formula, space group, system, method, remark, result
trirutile Ta2ZnO6, -, -, r²SCAN, -, "lattice thermal conductivity along the most conductive direction at 300 K (BTE, r2SCAN) 4.72 W m⁻¹ K⁻¹"
HgCu2SiSeS3, "Cm, #8", -, r²SCAN, -, "lattice thermal conductivity along the most conductive direction at 300 K (BTE, r2SCAN) 1.60 W m⁻¹ K⁻¹"
BiSrO3, "P2_1/c, #14", -, r²SCAN, -, "lattice thermal conductivity along the most conductive direction at 300 K (BTE, r2SCAN) 1.97 W m⁻¹ K⁻¹"
VMg2O3, "I4/mmm, #139", temperature: 300, r²SCAN, without scattering by spins, "lattice thermal conductivity along the most conductive direction at 300 K (BTE, r2SCAN) 38.84 W m⁻¹ K⁻¹; Tr(κ_L)/3 of the isotopically pure material at 300 K (BTE, r2SCAN functional) 34.83 W m⁻¹ K⁻¹; κ_L along a at 300 K (BTE, r2SCAN) 38.84 W m⁻¹ K⁻¹; b-axis lattice thermal conductivity at 300 K from the Boltzmann transport equation with r2SCAN 38.84 W m⁻¹ K⁻¹; phonon thermal conductivity along the c axis at 300 K from r2SCAN Boltzmann transport calculations 22.78 W m⁻¹ K⁻¹"
ZrGeO4, "I4_1/a, #88", -, r²SCAN, -, "lattice thermal conductivity along the most conductive direction at 300 K (BTE, r2SCAN) 15.12 W m⁻¹ K⁻¹"
Al8As7P, "F-43m, #216", -, r2SCAN+rVV10, -, "lattice thermal conductivity along the most conductive direction at 300 K (BTE, r2SCAN) 64.57 W m⁻¹ K⁻¹; relative increase in κ_ph at T = 300 K with all elements monoisotopic (r²SCAN including dispersion forces) 0 %"
K2NaAlP2, Ibam, -, r²SCAN, -, "lattice thermal conductivity along the most conductive direction at 300 K (BTE, r2SCAN) 3.84 W m⁻¹ K⁻¹; relative increase in r²SCAN κ_lat at T = 300 K on removing phonon-isotope scattering 0.37 %"
YLa3O6, "Ia-3, #206", "temperature: 300, grain: 20", r²SCAN, -, "lattice thermal conductivity along the most conductive direction at 300 K (BTE, r2SCAN) 6.47 W m⁻¹ K⁻¹; Tr(κ_L)/3 of the isotopically pure material at 300 K (BTE, r2SCAN functional) 6.47 W m⁻¹ K⁻¹; τ_4ph⁻¹/τ_tot⁻¹ for heat-carrying modes (r2SCAN-BTE, T = 300 K) 2.7 %; phonon MFP at 50% of cumulative κ_L at 300 K from the Boltzmann transport equation with r2SCAN 84.7 nm; κ_L along a at 300 K (BTE, r2SCAN) 6.47 W m⁻¹ K⁻¹; b-axis lattice thermal conductivity at 300 K from the Boltzmann transport equation with r2SCAN 6.47 W m⁻¹ K⁻¹"
ZnMg4O5, "C2/m, #12", -, r²SCAN, -, "lattice thermal conductivity along the most conductive direction at 300 K (BTE, r2SCAN) 21.17 W m⁻¹ K⁻¹"
ZnLaPO, "P4/nmm, #129", -, r²SCAN, -, "lattice thermal conductivity along the most conductive direction at 300 K (BTE, r2SCAN) 10.04 W m⁻¹ K⁻¹; relative increase in r²SCAN κ_lat at T = 300 K on removing phonon-isotope scattering 1.4 %"
PtZnF6, "R-3, #148", temperature: 300, r²SCAN, -, "lattice thermal conductivity along the most conductive direction at 300 K (BTE, r2SCAN) 8.61 W m⁻¹ K⁻¹; Tr(κ_L)/3 of the isotopically pure material at 300 K (BTE, r2SCAN functional) 6.90 W m⁻¹ K⁻¹; τ_4ph⁻¹/τ_tot⁻¹ for heat-carrying modes (r2SCAN-BTE, T = 300 K) 9.0 %; phonon MFP at 50% of cumulative κ_L at 300 K from the Boltzmann transport equation with r2SCAN 22.9 nm; κ_L along a at 300 K (BTE, r2SCAN) 6.01 W m⁻¹ K⁻¹; b-axis lattice thermal conductivity at 300 K from the Boltzmann transport equation with r2SCAN 6.01 W m⁻¹ K⁻¹"
SnZr3O8, "P-43m, #215", -, r²SCAN, -, "lattice thermal conductivity along the most conductive direction at 300 K (BTE, r2SCAN) 4.09 W m⁻¹ K⁻¹"